We ran PBEsol on HSE06 geometries on Ag substituting for Sn (Ag_Sn) in rutile SnO₂ (space group P4₂/mnm, No. 136) (charge -1, spin 1, about D2h symmetry, nucleus: Sn with 6 O at 2.02 to 2.08 Å, 3.71 Å from the atom with the most spin, mean of 4 alike) (remark: the isotropic part lacks core polarization) and found that its ¹¹⁹Sn isotropic hyperfine parameter is 2.12 MHz and its anisotropic part (A∥ − a)/2 of the ¹¹⁹Sn hyperfine interaction is -2.71 MHz.

We ran hybrid DFT (HSE06) on the Zn-Sn pair (Zn_Ga–Sn_Ga) in monoclinic Ga₂O₃ (charge +1, spin 1/2, on the Ga site with 4 O at a mean 1.84 Å and the Ga site with 6 O at a mean 2.00 Å, about Cs symmetry, nucleus: Sn with 6 O at 2.01 to 2.10 Å, part of the defect, 3.73 Å from the atom with the most spin) (remark: the isotropic part lacks core polarization) and found that its ¹¹⁹Sn isotropic hyperfine parameter is 8.21 MHz and its anisotropic part (A∥ − a)/2 of the ¹¹⁹Sn hyperfine interaction is -0.42 MHz.

We ran DD-PBE0 on HSE06 geometries on the Li-Sn pair (Liᵢ–Sn_Hf) in monoclinic HfO₂ (charge 0, spin 1/2, about C1 symmetry, nucleus: Sn with 6 O at 2.05 to 2.45 Å and 1 Li at 2.40 Å, part of the defect and with the most spin) (remark: this charge is never the stable one; the isotropic part lacks core polarization) and found that its ¹¹⁹Sn isotropic hyperfine parameter is -24141 MHz and its anisotropic part (A∥ − a)/2 of the ¹¹⁹Sn hyperfine interaction is -107 MHz.